DFT results

RhCu in R-3m, on the lattice of PtCu | HSE06 | spin polarization P close to the Fermi level -29.63 % | largest atomic spin magnetic moment 0.618 Bohr magnetons